According to HSE06, polar orthorhombic (Pca21) HfO2 with Sc on 12.5% of the cation sites and F on 6.25% of the anion sites (stress-free, one quasi-random Hf28Sc4O60F4 cell, single domain, axis 1 the long one and 3 along the polarization as counted from fluorite) (remark: not checked against measurements) has a stiffness coefficient C44 of 92 GPa, a stiffness coefficient C55 of 85 GPa and a stiffness coefficient C66 of 123 GPa.
According to PBEsol, Pca2₁ Hf0.5Zr0.5O2 with 12.5% Y on cation sites, compensated by vacancies on 3.12% of O sites ((001)-oriented film, ε = 0% (biaxial), one Hf14Zr14Y4O62 special quasirandom structure, monodomain, x1 along the long cell axis, x3 along P referenced to fluorite) (remark: not checked against measurements) has a stiffness coefficient C44 of 70 GPa, a stiffness coefficient C55 of 58 GPa and a stiffness coefficient C66 of 95 GPa.
At the PBEsol level, Pca2₁ Hf0.5Zr0.5O2 with 12.5% Lu on cation sites, compensated by vacancies on 3.12% of O sites (fully relaxed (zero stress), one Hf14Zr14Lu4O62 SQS realization, single ferroelectric domain, Voigt axes 1 ∥ long lattice vector and 3 ∥ P counted from fluorite) (remark: not checked against measurements) shows a stiffness coefficient C44 of 69 GPa, a stiffness coefficient C55 of 59 GPa and a stiffness coefficient C66 of 94 GPa.
According to PBEsol, polar o-HfO2 co-doped on the cation sublattice with Sc (9.38%) and P (9.38%) (fully relaxed (zero stress), one Hf26Sc3P3O64 SQS realization, single ferroelectric domain, Voigt axes 1 ∥ long lattice vector and 3 ∥ P counted from fluorite) (remark: not checked against measurements) has a stiffness coefficient C44 of 74 GPa, a stiffness coefficient C55 of 58 GPa and a stiffness coefficient C66 of 81 GPa.
At the LDA level, 6.25 cat% Sr-doped polar orthorhombic ZrO2 (Pca21) with charge-compensating vacancies on 3.12% of the oxygen sites and dopants sequentially filling neighboring cation layers perpendicular to the c axis (zero stress, Zr30Sr2O62 supercell, single domain, axis 1 ∥ long axis, axis 3 ∥ P (fluorite reference)) (remark: not checked against measurements) shows a stiffness coefficient C44 of 73 GPa, a stiffness coefficient C55 of 69 GPa and a stiffness coefficient C66 of 97 GPa.
At the r2SCAN level, Pca2₁ HfO2 with 3.12% Mn on cation sites, compensated by vacancies on 1.56% of O sites (fully relaxed (zero stress), one Hf31MnO63 SQS realization, single ferroelectric domain, Voigt axes 1 ∥ long lattice vector and 3 ∥ P counted from fluorite) (remark: not checked against measurements) shows a stiffness coefficient C44 of 90 GPa, a stiffness coefficient C55 of 85 GPa and a stiffness coefficient C66 of 125 GPa.
According to LDA, polar o-HfO2 co-doped on the cation sublattice with Ga (12.5%) and Ta (12.5%) (fully relaxed (zero stress), one Hf24Ga4Ta4O64 SQS realization, single ferroelectric domain, Voigt axes 1 ∥ long lattice vector and 3 ∥ P counted from fluorite) (remark: not checked against measurements) has a stiffness coefficient C44 of 80 GPa, a stiffness coefficient C55 of 79 GPa and a stiffness coefficient C66 of 117 GPa.
According to LDA, Pca2₁ Hf0.5Zr0.5O2 with 12.5% Sc on cation sites, compensated by vacancies on 3.12% of O sites ((111)-oriented film, ε = 0% (biaxial), one Hf14Zr14Sc4O62 special quasirandom structure, monodomain, x1 along the long cell axis, x3 along P referenced to fluorite) (remark: not checked against measurements; the polar phase is strongly distorted) has a stiffness coefficient C44 of 67 GPa, a stiffness coefficient C55 of 57 GPa and a stiffness coefficient C66 of 92 GPa.
At the PBEsol level, Pca2₁ ZrO2 with 12.5% Sb on cation sites, compensated by vacancies on 3.12% of O sites (fully relaxed (zero stress), one Zr28Sb4O62 SQS realization, single ferroelectric domain, Voigt axes 1 ∥ long lattice vector and 3 ∥ P counted from fluorite) (remark: not checked against measurements) shows a stiffness coefficient C44 of 71 GPa, a stiffness coefficient C55 of 46 GPa and a stiffness coefficient C66 of 90 GPa.
According to r2SCAN+rVV10, polar orthorhombic (Pca21) Hf0.5Zr0.5O2 with La on 6.25% of the cation sites, Si on 3.12% of the cation sites and compensating vacancies on 1.56% of the O sites (stress-free, one quasi-random Zr15Hf14La2SiO63 cell, single domain, axis 1 the long one and 3 along the polarization as counted from fluorite) (remark: not checked against measurements) has a stiffness coefficient C44 of 80 GPa, a stiffness coefficient C55 of 70 GPa and a stiffness coefficient C66 of 105 GPa.
At the r2SCAN+rVV10 level, Pca2₁ ZrO2 with 6.25% Ce on the cation sites (fully relaxed (zero stress), one Zr30Ce2O64 SQS realization, single ferroelectric domain, Voigt axes 1 ∥ long lattice vector and 3 ∥ P counted from fluorite) (remark: not checked against measurements) shows a stiffness coefficient C44 of 85 GPa, a stiffness coefficient C55 of 84 GPa and a stiffness coefficient C66 of 119 GPa.
According to LDA, Pca2₁ HfO2 with 6.25% Te on the cation sites (fully relaxed (zero stress), one Hf30Te2O64 SQS realization, single ferroelectric domain, Voigt axes 1 ∥ long lattice vector and 3 ∥ P counted from fluorite) (remark: not checked against measurements) has a stiffness coefficient C44 of 95 GPa, a stiffness coefficient C55 of 100 GPa and a stiffness coefficient C66 of 136 GPa.